First-principles data

crystal, symmetry, case, functional, remark, result, measured
scheelite-type BaMoO4, I41/a, -, GW (G0W0 from HSE06), -, calculated bandgap 6.96 eV, "optical gap 4.3 eV (scheelite, powder, solid-state synthesis at 900 C, crystallite size 154 nm, UV-Vis absorption)"
AgHF2, P63/mmc, -, GGA-PBEsol, -, mean atomic volume 13.8 Å^3/atom, -
Y8Te3, R-3m, -, SevenNet-0 (machine-learned potential), -, ΔEf -0.67 eV/atom, -
In4SnSe8, R3m, +1.5% uniaxial strain along [1-100], GGA-PBEsol, -, "mean density of states in a window of roughly ±0.4 eV centred on EF 0.377 states/eV per atom; strain energy per atom 0.560 meV per atom; σ (uniaxial, tension positive) 0.454 GPa", -
SbInF6, R-3, -, GGA-PBEsol, doubtful: it relaxed to a cell whose proportions differ from the given one's by over 8%, elastic-constant Debye temperature TD 221.2 K, -
Ni4Au3In3, P2/m, -, HISS, -, mean density of states in a window of roughly ±0.2 eV centred on EF 0.330 states/eV per atom, -
Co2Ni2AlSn, Pmc21, -, PET-OMat-S (machine-learned potential), without LO-TO splitting, highest phonon wavenumber at q = 0 (without LO–TO splitting) 326 cm^-1, -
ordered Ba0.5Sr0.5RuO3, P3m1, -, r²SCAN, -, mean density of states in a window of roughly ±0.2 eV centred on EF 0.695 states/eV per atom, -